Simulation summary

| Crystal | Space group | Functional | Average nearest-neighbor distance around Pd (CN = 8) [Å] |
|---|---|---|---|
| orthorhombic Zr3PdAu5Al3 | Imm2 | r²SCAN | 2.846 |